Simulation summary

Compound  Space group  Method  Remark  ΔH_mix relative to Sr3SnO (Pm-3m) and Pb3SnO (Pm-3m) [meV atom⁻¹]
SrPb2SnO  P4/mmm  DFT-PBEsol  doubtful: the cell and its end members may not have kept one structure  -85.63